Formula & Space group & Theory & Energy of formation [eV per atom] & observed \\
\hline
SnNa4Ge2S6 & C2 & DFT (r2SCAN) & -0.95 & - \\
Cd3Li2SiSb4 & I-42m & DFT (r2SCAN) & -0.26 & - \\
LiCaAl & Pnma & DFT (PBEsol) & -0.16 & - \\
Ta3Pb2S6 & R3m & vdW-DF-cx & -1.00 & - \\
TbS & Fm-3m & DFT (r2SCAN) & -2.30 & - \\
SO3 & P2_1/c & r2SCAN+D4 & -1.15 & formation enthalpy -454.5 kJ/mol (β, 298 K) \\
GaSr3Na3As4 & P6_3mc & DFT (r2SCAN) & -1.01 & - \\
Pb2InZnBa & I4mm & DFT (r2SCAN) & -0.43 & - \\
W3Ca2Rb2O12 & P2_12_12_1 & DFT (r2SCAN) & -2.66 & - \\
NaBO2 & P2_1/c & DFT (PBEsol) & -2.26 & NaBO2 (trigonal, R-3c): formation enthalpy -976 kJ/mol (298 K) \\
HfCs2Cl6 & P-3m1 & DFT (r2SCAN) & -2.34 & - \\
Li3Pd2Au & P-3m1 & DFT (r2SCAN) & -0.40 & - \\
Ta2Hf2Ca3O12 & Pn-3 & DFT (r2SCAN) & -3.46 & - \\
BaSe2 & I4/mcm & r2SCAN+rVV10 & -1.63 & - \\
PbIBr & R-3m & r2SCAN+rVV10 & -0.87 & - \\
PaSi3 & Pm-3m & DFT (r2SCAN) & -0.34 & - \\
ThBaN2 & P6_3/mmc & r2SCAN+rVV10 & -1.49 & - \\
TiTa2 & P-3m1 & DFT (r2SCAN) & 0.05 & - \\
KBiF6 & Ia-3 & r2SCAN+rVV10 & -2.42 & - \\
Th5SbTe4 & I4/m & DFT (r2SCAN) & -1.16 & - \\
Cs3PO2S2 & Pnma & r2SCAN+rVV10 & -1.83 & - \\
Hg2SrSb & Cmcm & DFT (r2SCAN) & -0.54 & - \\
V2HgO6 & C2/m & DFT (PBEsol) & -1.93 & - \\
Rh3Ti4 & R-3 & DFT (r2SCAN) & -0.71 & - \\